Calculated properties

Mo(PF$_{3}$)$_{6}$_ad on the Si termination of tetragonal MoSi$_{2}$(112) already bearing Mo adatoms at an areal density of 19.4 nm⁻², slab area 1.65 × 10⁻¹⁴ cm² per cell | rev-vdW-DF2 | shortest bond from adsorbate F to surface Mo: 2.37 Å | longest Mo-P bond length within the adsorbate: 2.38 Å | longest F-P bond length within the adsorbate: 1.63 Å